Calculated properties

MgRh6Si4 (space group P-6m2, No. 187)
functional: HSE06
density of states within about 0.4 eV of the Fermi energy: 0.267 states/eV per atom

WVS2Se2 (space group P3m1, No. 156), neutral vanadium antisite on the tungsten site (next to 3 S and 3 Se), 36-atom cell
functional: rVV10
density of states within about 0.4 eV of the Fermi energy: 0.391 states/eV per atom
spin polarisation near the Fermi level: -24.85 %
total spin magnetic moment of the cell: 5.249 μB
maximum atom-resolved spin moment: 0.812 μB